DFT results

According to DFT-r2SCAN, Cu72AuSi23 (P-6m2, #187) has a calculated electronic band gap of 0.0 eV.
According to r2SCAN+rVV10, Ba7Pt5 (C2/m) has a volume of 35 A^3/atom.
According to DFT-r2SCAN, boron subarsenide (B6As) has a volume of 9 A^3/atom.
At the r2SCAN+rVV10 level, a neutral gallium monovacancy (V_Ga) in Ga5As3Te3 (Cm, #8) (Ga-rich limit) shows a formation enthalpy of 2.1 eV.